Simulation summary

- amorphous 1:3:6 indium-gallium-zinc oxide, Zn atom (bonded to 4 O; 3.62 Å from the defect) at an O vacancy (charge +2; the missing O was bonded to 1 In and 2 Zn; nearest metals In at 2.3 Å, Zn at 2.6 Å, Zn at 2.9 Å, Zn at 2.9 Å and Zn at 3.1 Å): DFT-r2SCAN (remark: such values missed their lab check; a learned potential made the glass) C_Q(⁶⁷Zn) 25.5 MHz, quadrupolar asymmetry parameter ηQ 0.76
- amorphous 2:1:2 indium-gallium-zinc oxide, Zn atom (neighbours O at 1.93, 1.99 and 2.17 Å; H at 1.60 Å; nearest metal Ga at 2.82 Å; 1.6 Å from the defect) at an O vacancy holding one H (charge -1; as H on metal; the missing O was bonded to 2 In, 1 Ga and 1 Zn; nearest metals Zn at 1.9 Å, In at 2.0 Å, In at 2.5 Å, Ga at 2.6 Å and Zn at 3.2 Å): LAK on r2SCAN geometries (remark: such values missed their lab check; a learned potential made the glass; metals trap two of the electrons, and in HSE06 such forms are almost never as stable as charge +1) C_Q(⁶⁷Zn) 31.7 MHz, quadrupolar asymmetry parameter ηQ 0.57
- amorphous 1:1:2 indium-gallium-zinc oxide, Zn atom (bonded to 4 O at 1.93 to 2.06 Å), defect-free, melt-quenched sample 5: HSE06 on r2SCAN geometries (remark: such values missed their lab check; a learned potential made the glass) C_Q(⁶⁷Zn) 17.4 MHz
- amorphous 5:1:6 indium-gallium-zinc oxide, Zn atom (bonded to 4 O at 1.94 to 2.07 Å), defect-free, melt-quenched sample 2: HSE06 on r2SCAN geometries (remark: such values missed their lab check; a learned potential made the glass) C_Q(⁶⁷Zn) 34.1 MHz
- underdense amorphous InGaZnO₄ of density 5.24 g/cm³, Zn atom (bonded to 4 O; 3.56 Å from the defect) at interstitial H (charge +1; as a hydroxyl; nearest metals In at 2.6 Å, Zn at 2.6 Å, Ga at 2.7 Å, In at 2.8 Å and Zn at 2.8 Å): HSE06 on r2SCAN geometries (remark: such values missed their lab check; a learned potential made the glass) C_Q(⁶⁷Zn) 27.1 MHz
- amorphous Ga-Zn oxide (Ga:Zn = 1:2), Zn atom (bonded to 5 O at 1.90 to 2.40 Å), defect-free, quenched sample 1: HSE06 on r2SCAN geometries (remark: such values missed their lab check; a learned potential made the glass) C_Q(⁶⁷Zn) -23.3 MHz
- a-GaZnO (Ga:Zn = 1:5), Zn atom (bonded to 3 O and 1 H; to 3 O without the defect; 1.78 Å from the defect) at interstitial H (charge -1; as H on metal; nearest metals Zn at 1.6 Å, Zn at 1.8 Å, Zn at 1.9 Å, Zn at 3.3 Å and Zn at 3.4 Å): HSE06 on r2SCAN geometries (remark: such values missed their lab check; a learned potential made the glass; usually not the lowest form at this charge) C_Q(⁶⁷Zn) -27.2 MHz
- amorphous 1:1:4 indium-gallium-zinc oxide, Zn atom (bonded to 5 O at 1.94 to 2.21 Å), defect-free, melt-quenched sample 3: HSE06 on r2SCAN geometries (remark: such values missed their lab check; a learned potential made the glass) C_Q(⁶⁷Zn) 18.4 MHz
- amorphous 3:1:1 indium-gallium-zinc oxide, Zn atom (bonded to 3 O; to 4 O without the defect; 2.37 Å from the defect) at an O vacancy holding two H (charge 0; as two H on metals; the missing O was bonded to 2 In and 2 Zn; nearest metals Zn at 1.9 Å, In at 2.2 Å, Zn at 2.5 Å, In at 2.5 Å and Zn at 3.0 Å): LAK on r2SCAN geometries (remark: such values missed their lab check; a learned potential made the glass) C_Q(⁶⁷Zn) 52.1 MHz
- amorphous 4:2:3 indium-gallium-zinc oxide, Zn atom (bonded to 4 O; 2.60 Å from the defect) at an O vacancy (charge 0; the missing O was bonded to 2 In and 2 Zn; nearest metals In at 2.1 Å, Zn at 2.1 Å, Zn at 2.6 Å, In at 3.2 Å and In at 3.5 Å): HSE06 on r2SCAN geometries (remark: such values missed their lab check; a learned potential made the glass; it may ionize in a larger cell; includes a lasting rearrangement of the glass) C_Q(⁶⁷Zn) 30.4 MHz
- a-InZnO (In:Zn = 1:1), Zn atom (bonded to 4 O; 3.67 Å from the defect) at an O vacancy (charge +2; the missing O was bonded to 4 In; nearest metals In at 2.3 Å, In at 2.3 Å, In at 2.3 Å, In at 2.5 Å and In at 3.3 Å): LAK on r2SCAN geometries (remark: such values missed their lab check; a learned potential made the glass; the structure isn't a minimum in HSE06; includes a lasting rearrangement of the glass; the sign means little, as η is near 1) C_Q(⁶⁷Zn) 12.2 MHz
- amorphous 5:1:3 indium-gallium-zinc oxide, Zn atom (bonded to 4 O; 2.47 Å from the defect) at an O vacancy holding two H (charge +2; as one H on metal and a hydroxyl; the missing O was bonded to 3 In and 1 Ga; nearest metals Ga at 1.8 Å, In at 2.3 Å, In at 2.3 Å, In at 2.3 Å and In at 3.5 Å): LAK on r2SCAN geometries (remark: such values missed their lab check; a learned potential made the glass) C_Q(⁶⁷Zn) 16.5 MHz
- amorphous 2:1:1 indium-gallium-zinc oxide, Zn atom (bonded to 5 O; 3.49 Å from the defect) at an O vacancy (charge 0; the missing O was bonded to 3 In and 1 Zn; nearest metals Zn at 1.7 Å, In at 1.8 Å, In at 2.2 Å, In at 2.6 Å and Zn at 3.5 Å): DFT-r2SCAN (remark: such values missed their lab check; a learned potential made the glass) C_Q(⁶⁷Zn) 9.4 MHz, quadrupolar asymmetry parameter ηQ 0.50
- a-InZnO (In:Zn = 1:3), Zn atom (bonded to 4 O at 1.90 to 2.20 Å), defect-free, melt-quenched sample 1: r2SCAN with semicore states (remark: such values missed their lab check; a learned potential made the glass) C_Q(⁶⁷Zn) 25.2 MHz
- a-InZnO (In:Zn = 1:2), Zn atom (bonded to 3 O; 3.36 Å from the defect) at an O vacancy holding one H (charge +1; as H on metal; the missing O was bonded to 1 In and 3 Zn; nearest metals Zn at 1.6 Å, Zn at 2.3 Å, In at 2.3 Å, Zn at 2.9 Å and Zn at 3.6 Å): HSE06 on r2SCAN geometries (remark: such values missed their lab check; a learned potential made the glass; includes a lasting rearrangement of the glass) C_Q(⁶⁷Zn) 48.2 MHz
- amorphous In-Ga-Zn oxide (In:Ga:Zn = 1:3:2), Zn atom (bonded to 4 O at 1.92 to 2.06 Å) (the higher in coupling of 2 such), defect-free, quenched sample 3: HSE06 on r2SCAN geometries (remark: such values missed their lab check; a learned potential made the glass) C_Q(⁶⁷Zn) 33.0 MHz
- amorphous In-Zn oxide (In:Zn = 5:1), Zn atom (bonded to 5 O; 3.78 Å from the defect) at interstitial H (charge +1; as a hydroxyl; nearest metals In at 2.4 Å, Zn at 2.5 Å, In at 2.6 Å, Zn at 2.9 Å and In at 3.2 Å): HSE06 on r2SCAN geometries (remark: such values missed their lab check; a learned potential made the glass) C_Q(⁶⁷Zn) -18.3 MHz
- amorphous Ga-Zn oxide (Ga:Zn = 1:1), Zn atom (neighbours O at 1.88, 1.89 and 1.96 Å; nearest metal Ga at 2.89 Å; 3.06 Å from the defect) at an O vacancy (charge +2; the missing O was bonded to 2 Ga and 2 Zn; nearest metals Ga at 2.5 Å, Zn at 2.6 Å, Zn at 3.0 Å, Ga at 3.1 Å and Zn at 3.1 Å): DFT-r2SCAN (remark: such values missed their lab check; a learned potential made the glass) C_Q(⁶⁷Zn) 49.2 MHz, quadrupolar asymmetry parameter ηQ 0.48
- a-InZnO (In:Zn = 1:5), Zn atom (bonded to 3 O; to 4 O without the defect; 2.62 Å from the defect) at an O vacancy (charge +2; the missing O was bonded to 4 Zn; nearest metals Zn at 2.1 Å, Zn at 2.5 Å, Zn at 2.6 Å, Zn at 2.7 Å and Zn at 3.7 Å): HSE06 on r2SCAN geometries (remark: such values missed their lab check; a learned potential made the glass; includes a lasting rearrangement of the glass) C_Q(⁶⁷Zn) 47.0 MHz
- amorphous In-Ga-Zn oxide (In:Ga:Zn = 2:1:3), Zn atom (bonded to 4 O at 1.89 to 2.06 Å), defect-free, quenched sample 1: HSE06 on r2SCAN geometries (remark: such values missed their lab check; a learned potential made the glass) C_Q(⁶⁷Zn) 32.8 MHz
- amorphous 1:2:1 indium-gallium-zinc oxide, Zn atom (with a share of the trapped electrons; neighbours O at 2.00, 2.02 and 2.14 Å; nearest metal Ga at 2.45 Å; 2.73 Å from the defect) at interstitial H (charge -1; as a hydroxyl; nearest metals Ga at 2.5 Å, Ga at 2.6 Å, Ga at 2.6 Å, Ga at 2.6 Å and In at 2.6 Å): LAK on r2SCAN geometries (remark: such values missed their lab check; a learned potential made the glass; metals trap two of the electrons, and in HSE06 such forms are almost never as stable as charge +1) C_Q(⁶⁷Zn) -26.7 MHz, quadrupolar asymmetry parameter ηQ 0.81